Computed values

At the DFT-PBEsol level, CoNZn₃ (P4/mmm, No. 123) (under uniaxial strain of +2% in the [001] direction) shows a lowest ω_opt(Γ) (< 0 if imaginary) of -119.7 1/cm. At the DFT-PBEsol level, K₅P₂Rb (P3m1, No. 156) shows a formation energy of -0.22 eV per atom. According to DFT-r2SCAN, Cd₅SSeTe₃ (R3m, No. 160) has a lowest ω_opt(Γ) (< 0 if imaginary) of 21.34 1/cm. According to r2SCANh, C₂GeSi (P6̄m2, No. 187) (at p = 3 GPa) has a calculated min. direct gap of 2.341 eV.